DFT results

Pb5S2SeTe2 [I4mm], +0.8% biaxial strain in the (110) plane / LAK / electron effective mass 1.13 m₀
Mg₂Cd₃S₄Se [Imm2] / SOGGA / electron effective mass 0.28 m₀